DFT results

r2SCAN meta-GGA predicts that the CoPdNiSi6(100) surface [Imm2] (film thickness 7.7 Å) (remark: doubtful) has a density of states N(E) averaged over approximately EF ± 0.2 eV of 0.203 states/eV per atom. DFT (PBEsol) gives the FeB-type hafnium monosilicide(100) surface (film thickness 6.8 Å) (remark: doubtful: the k-mesh, or the interpolation on it, may be too coarse) a density of states N(E) averaged over approximately EF ± 0.2 eV of 0.466 states/eV per atom. r2SCAN meta-GGA gives a thin film exposing the (111) face of TiCo3 (slab thickness of about 8 Å) (remark: doubtful) a density of states N(E) averaged over approximately EF ± 0.2 eV of 0.825 states/eV per atom, a spin polarization P close to the Fermi level of -73.70 % and a maximum site-projected spin moment of 1.550 Bohr magnetons. r2SCAN+D3(BJ) gives LiZrTa [P6_3/mmc] a density of states N(E) averaged over approximately EF ± 0.2 eV of 1.380 states/eV per atom. r2SCAN meta-GGA predicts that the gamma-TiCu(001) surface [P4/nmm] (film thickness 5.8 Å) has a density of states N(E) averaged over approximately EF ± 0.2 eV of 2.111 states/eV per atom. DFT-LDA predicts that the C54 titanium digermanide(100) surface (film thickness 4.9 Å) has a density of states N(E) averaged over approximately EF ± 0.2 eV of 0.533 states/eV per atom. DFT (PBEsol) predicts that the (100) surface of TaRuN [P4/nmm] (6.0 Å film) has a density of states N(E) averaged over approximately EF ± 0.2 eV of 0.773 states/eV per atom. DFT (PBEsol) gives the AgAl5(100) surface [C2/m] (film thickness 7.0 Å) a density of states N(E) averaged over approximately EF ± 0.2 eV of 0.494 states/eV per atom. DFT (PBE) predicts that the Ru3Rh(001) surface [Cmcm] (film thickness 4.3 Å) has a density of states N(E) averaged over approximately EF ± 0.2 eV of 1.502 states/eV per atom. DFT (PBE) predicts that the Ru2PtNi(110) surface [P4mm] (film thickness 3.8 Å) has a density of states N(E) averaged over approximately EF ± 0.2 eV of 1.566 states/eV per atom. DFT (PBE) gives the CoPtAl2(110) surface [P4/mmm] (film thickness 8.5 Å) a density of states N(E) averaged over approximately EF ± 0.2 eV of 0.459 states/eV per atom, a spin polarization P close to the Fermi level of -4.35 % and a maximum site-projected spin moment of 0.313 Bohr magnetons. DFT (PBE) predicts that the (001) surface of FeTi2S4 [C2/m] (15.0 Å film) (remark: doubtful) has a density of states N(E) averaged over approximately EF ± 0.2 eV of 0.562 states/eV per atom.